DFT results

crystal; space group; system; theory; remark; result
alpha-quartz SiO2; P3221; Mg on Si's site next to interstitial H, charge -1; DFT (r2SCAN); -; "Bader atomic charge at a single O site (distance to defect centre: 1.2 Å) -1.51 e; Bader atomic charge at a single O site (distance to defect centre: 1.6 Å) -1.58 e; Bader atomic charge at a single O site (distance to defect centre: 2.5 Å) -1.59 e; Bader atomic charge at a single O site (distance to defect centre: 2.6 Å) -1.59 e; Bader atomic charge at a single Si site (distance to defect centre: 2.7 Å) 3.23 e; Bader atomic charge at a single Si site (distance to defect centre: 2.9 Å) 3.21 e"
HZO; Pc; Al–H complex (Al_Zr–H_i), polar orthorhombic, layer-by-layer Hf/Zr ordering on (001), defect charge -2; DFT (r2SCAN); -; "Bader atomic charge at a single O site (distance to defect centre: 2.6 Å) -1.42 e; Bader atomic charge at a single Zr site (distance to defect centre: 2.8 Å) 2.66 e; Bader charge on a single O atom at 3.1 Å from the defect centre, the lower of 2 distinct values there -1.42 e; O QTAIM charge (single atom, 3.1 Å from the defect centre, higher-valued of 2 site types there) -1.33 e; mean Bader charge per atom for 2 O atoms lying 3.3 Å from the defect center -1.36 e; Bader atomic charge at a single O site (distance to defect centre: 3.4 Å) -1.39 e"
pristine α-Al2O3(0001); -; "surface O atom (bonded to 5 Al; 2.1 Å below the adsorbate-free surface's top heavy atom; one of 3 alike) beside reacted GeCl4 (split into Cl3Ge (on Al and O) and Cl (on Al)), 0.73 nm⁻² coverage"; r2SCAN on r2SCAN+rVV10 geometries; other products may be lower; "ground-state Bader charge of O -1.70 e; Bader charge on O in the core-hole state, including the charge of the hole -0.99 e; highest minus lowest initial-state O 1s core-level shift (CLS) among like atoms 0.26 eV"
adsorbate-free Mo (110) facet; -; "O atom (in CH3OS; bonded to S, and to Mo of the surface) of reacted MeSO3H (split into CH3OS (on Mo), O (on Mo) and OH (on Mo)), 0.89 nm⁻² coverage"; r2SCAN on r2SCAN+rVV10 geometries; other products may be lower; "ground-state Bader charge of O -1.20 e; Bader charge on O in the core-hole state, including the charge of the hole -0.78 e; change in adsorbate Bader electron population from the ground state to the core-hole state (overestimates electron transfer) 0.78"
bixbyite In2O3; Ia-3; C on O's site next to F on O's site, charge -1; DFT (r2SCAN); -; "Bader atomic charge at a single O site (distance to defect centre: 4.4 Å) -1.29 e; Bader atomic charge at a single O site (distance to defect centre: 4.5 Å) -1.29 e"
beta-gallium(III) oxide; C2/m; Mg–H complex (Mg_Ga–H_i), charge state 0, at the Ga site coordinated by 6 O at 1.94–2.07 Å; DFT (r2SCAN); -; "Bader atomic charge at a single O site (distance to defect centre: 0.9 Å) -1.34 e; Bader atomic charge at a single O site (distance to defect centre: 2.1 Å) -1.35 e; Bader atomic charge at a single O site (distance to defect centre: 2.4 Å) -1.34 e; Bader atomic charge at a single Ga site (distance to defect centre: 2.4 Å) 2.00 e; Bader atomic charge at a single O site (distance to defect centre: 2.6 Å) -1.35 e; Bader atomic charge at a single Ga site (distance to defect centre: 2.6 Å) 1.91 e"
rutile tin dioxide; -; Sn-site Zr (Zr_Sn), net charge 0 e; DFT (r2SCAN); -; "mean Bader charge per atom for 6 O atoms lying 2.1 Å from the defect center -1.31 e; mean Bader charge per atom for 2 Sn atoms lying 3.2 Å from the defect center 2.58 e; mean Bader charge per atom for 4 O atoms lying 3.6 Å from the defect center -1.29 e; mean Bader charge per atom for 3 Sn atoms lying 3.7 Å from the defect center 2.58 e; mean Bader charge per atom for 2 O atoms lying 4.7 Å from the defect center -1.29 e"
zinc oxide; -; Li–Sn complex (Li_Zn–Sn_Zn), net charge +1 e; DFT (r2SCAN); -; "Bader atomic charge at a single O site (distance to defect centre: 1.4 Å) -1.29 e; Bader atomic charge at a single O site (distance to defect centre: 1.5 Å) -1.31 e; mean Bader charge per atom for 2 O atoms lying 2.8 Å from the defect center -1.28 e; mean Bader charge per atom for 2 Zn atoms lying 2.9 Å from the defect center 1.27 e; mean Bader charge per atom for 2 O atoms lying 3.0 Å from the defect center -1.30 e; Bader atomic charge at a single O site (distance to defect centre: 3.4 Å) -1.28 e"
bare NiAl (110) substrate; -; O atom (bonded to C and Si, and to Al of the surface) of intact adsorbed SiMe3(OMe), 1.08 nm⁻² coverage; r2SCAN on r2SCAN+rVV10 geometries; the hole is probably overscreened in this small cell; "Bader charge on O in the core-hole state, including the charge of the hole -0.88 e; change in adsorbate Bader electron population from the ground state to the core-hole state (overestimates electron transfer) 0.30"
(111) surface of TiN with a full oxygen overlayer where the next nitrogen layer would lie and hydrogen on every third oxygen atom; -; "surface O atom (bonded to 3 Ti, and to Ga of the adsorbate; level with the adsorbate-free surface's top heavy atom) beside intact adsorbed GaEt3, 1.08 nm⁻² coverage"; r2SCAN on r2SCAN+rVV10 geometries; an idealized termination; "ground-state Bader charge of O -1.29 e; Bader charge on O in the core-hole state, including the charge of the hole -0.85 e"
bare, unpassivated amorphous InGaZnO4; -; "surface O atom (bonded to Ga, and to Si of the adsorbate; 0.3 Å below the adsorbate-free surface's top heavy atom) beside reacted SiHCl3 (split into Cl2HSi (on O and Zn) and Cl (on Ga)), 0.86 nm⁻² coverage"; r2SCAN on r2SCAN+rVV10 geometries; "one small patch, and a learned potential made the glass; other products may be lower"; "ground-state Bader charge of O -1.46 e; Bader charge on O in the core-hole state, including the charge of the hole -0.84 e"
bare RuAl (110) substrate; -; "O atom (in Cl2MoO2; bonded to Mo, and to Al and 2 Ru of the surface) of reacted MoO2Cl2 (split into Cl2MoO (on Al and Ru) and O (on Al and Ru)), 1.00 nm⁻² coverage"; r2SCAN on r2SCAN+rVV10 geometries; other products may be lower; "ground-state Bader charge of O -1.24 e; Bader charge on O in the core-hole state, including the charge of the hole -0.83 e; change in adsorbate Bader electron population from the ground state to the core-hole state (overestimates electron transfer) 0.68"
(-111)-oriented monoclinic HfO2 after surface hydroxylation (2.3 × 10¹⁴ terminal and 2.3 × 10¹⁴ bridging OH groups/cm²); -; "O atom (in C9H21HfO3; bonded to C and Hf, and to Hf of the surface; one of 2 alike) of the adsorbed product of the step O-H* + Hf(OiPr)4 → O-Hf(OiPr)3* + iPrOH, 0.76 nm⁻² coverage"; r2SCAN on r2SCAN+rVV10 geometries; the product may have lower forms; "ground-state Bader charge of O -1.24 e; Bader charge on O in the core-hole state, including the charge of the hole -0.74 e; change in adsorbate Bader electron population from the ground state to the core-hole state (overestimates electron transfer) 0.21; highest minus lowest initial-state O 1s core-level shift (CLS) among like atoms 0.17 eV"
m-zirconium dioxide; -; Ge–vacancy complex (Ge_Zr–V_O), charge -2, on the O site with 3 Zr at 2.05 to 2.16 Å, atom: O with 1 Ge at 1.96 Å and 2 Zr at 2.02 to 2.14 Å, 2.0 Å from the defect; DFT (r2SCAN); the vacancy's electrons may be shared out unevenly; "ground-state Bader charge of O -1.30 e; change in O Bader charge relative to the perfect crystal 0.00 e"
monoclinic HfO2(010) between W(110) electrodes with 5.6 more O per nm²; -; "O atom (bonded to 3 W at 2.06 to 2.23 Å and 1 Hf at 2.06 Å; 1.2 Å outside the electrode's outer plane) in a stack"; DFT (r2SCAN); one small model of the interface; ground-state Bader charge of O -1.29 e
a-HfO2 between two TiN(001) contacts (5.2 extra O/nm²); -; "O atom (bonded to 3 Hf at 2.01 to 2.29 Å; 4.2 Å into the amorphous HfO2 from the electrode's outer plane) in a stack"; DFT (r2SCAN); "one small model of the interface; the stack has a lower, rebuilt form"; "ground-state Bader charge of O -1.32 e; number of extra electrons on the core-ionised atom in bands within approximately 1 eV of the Fermi level 0.00"
amorphous Al2O3 between TiN(001) electrodes with 5.2 more O per nm²; -; "O atom (bonded to 2 Al at 1.73 to 1.75 Å with an angle of 145°; 4.1 Å into the amorphous Al2O3 from the electrode's outer plane) in a stack"; DFT (r2SCAN); "one small model of the interface; the stack has a lower, rebuilt form"; "ground-state Bader charge of O -1.68 e; number of extra electrons on the core-ionised atom in bands within approximately 1 eV of the Fermi level 0.00"
wurtzite beryllium oxide; P6_3mc; vacancy–H complex (V_Be–H_i), charge -1, atom: O with 3 Be at 1.56 to 1.57 Å, 1.8 Å from the defect; DFT (r2SCAN); -; "ground-state Bader charge of O -1.69 e; change in O Bader charge relative to the perfect crystal 0.03 e"
bare InP (110) substrate; -; "O atom (in ClMoO2; bonded to Mo, and to In of the surface; one of 2 alike) of the adsorbed product of the step MoO2Cl2 → MoO2Cl* + Cl*, 0.68 nm⁻² coverage"; r2SCAN on r2SCAN+rVV10 geometries; the product may have lower forms; ground-state Bader charge of O -0.92 e
p(2×2)-O/Ir(111) (0.25 ML, fcc hollow); -; "O atom (in CO; bonded to C) of reacted COS (split into CO (on Ir) and S (on Ir)), 0.98 nm⁻² coverage"; r2SCAN on r2SCAN+rVV10 geometries; other products may be lower; "ground-state Bader charge of O -1.11 e; Bader charge on O in the core-hole state, including the charge of the hole -0.69 e; change in adsorbate Bader electron population from the ground state to the core-hole state (overestimates electron transfer) 0.90"
TiSi2; Fddd; interstitial O, another low site, O next to 2 Si, 1.26 Å from the nearest ideal Si site; DFT (r2SCAN); -; "O Bader charge -1.73 e; Bader atomic volume of oxygen 10.3 Å^3"
F/Si(100)-(2×1) (1 ML, one F per dimer atom); -; O atom (bonded to Mo) of intact adsorbed MoO2Cl2, 0.85 nm⁻² coverage; r2SCAN on r2SCAN+rVV10 geometries; a bond of the surface opens; ground-state Bader charge of O -0.71 e
clean, distorted cubic TaN(100) surface; -; "O atom (in OH; bonded to H, and to Ta of the surface) of reacted acetic acid (split into C2H3O (on Ta) and OH (on Ta)), 0.65 nm⁻² coverage"; r2SCAN on r2SCAN+rVV10 geometries; "the thin slab distorts; the surface is metastable, as it has a lower form; other products may be lower"; "ground-state Bader charge of O -1.20 e; Bader charge on O in the core-hole state, including the charge of the hole -0.82 e; change in adsorbate Bader electron population from the ground state to the core-hole state (overestimates electron transfer) 0.50"
Ru(0001)-(2×2) with 0.25 ML of O in hcp sites; -; O atom (bonded to C) of intact adsorbed CO, 0.99 nm⁻² coverage; r2SCAN on r2SCAN+rVV10 geometries; -; "ground-state Bader charge of O -1.12 e; Bader charge on O in the core-hole state, including the charge of the hole -0.71 e; change in adsorbate Bader electron population from the ground state to the core-hole state (overestimates electron transfer) 0.89"
single O atom inserted into amorphous Ta75Si25; -; in one cell, at the most stable site, with nearby atoms Ta 2.13, Ta 2.17, Ta 2.19, Ta 2.21, Ta 2.22, Ta 2.47 Å away; DFT (r2SCAN); a learned potential made the glass; "q_Bader(O) -1.40 e; approx. partial volume V_O 3.0 Å^3; max. host atom displacement (Ta moves most) 0.22 Å"
β-silicon nitride; -; B–O complex (B_Si–O_i), charge -1, atom: O with 1 N at 1.52 Å and 1 Si at 1.77 Å, part of the defect; DFT (r2SCAN); -; ground-state Bader charge of O -0.93 e
lithium tantalate; R3c; LiNbO3-type; DFT (r2SCAN); -; "Bader charge of O (on the site beside 2 Ta and 2 Li) -1.30 e; Bader charge of Li (on the site beside 6 O) 0.91 e; Bader charge of Ta (on the site beside 6 O) 2.98 e"
adsorbate-free Cu (111) facet; -; "O atom (bonded to C; one of 4 alike) of intact adsorbed W(CO)6, 1.14 nm⁻² coverage"; r2SCAN on r2SCAN+rVV10 geometries; at best metastable, as a reacted form is lower; "ground-state Bader charge of O -1.12 e; highest minus lowest initial-state O 1s core-level shift (CLS) among like atoms 0.07 eV"